DFT results

Formula	Symmetry	Case	Functional	Result
iridium monosilicide	Pnma	Ni in an interstitial position (Ni_{i})	DFT (r2SCAN)	net Bader charge of nickel -0.62 e; local magnetic moment on Ni 0 Bohr magnetons; relaxation volume 9.8 Å³; closest Ni-Si contact 2.16 Å; closest Ni-Ir contact 2.54 Å
Ta4N5	I4/m	Ni diffusing interstitially	DFT (r2SCAN)	Bader charge on Ni in the most stable configuration 0.43 e; μ(Ni) in the lowest-energy state 0 Bohr magnetons; relaxation volume in the lowest-energy state 4.5 Å³; shortest Ni-N distance in the lowest-energy state 1.88 Å